DFT results

When N on O's site next to Sr on La's site in hexagonal La2O3 (P-3m1) (charge +3, spin 1/2, on the O site with 4 La at a mean 2.39 Å, about C1 symmetry, nucleus: La with 6 O at 2.34 to 2.64 Å and 1 N at 3.29 Å, 3.29 Å from the atom with the most spin) is calculated with PBEsol on HSE06 geometries, the net spin on the atom (in its Voronoi cell) is 0.006 electrons.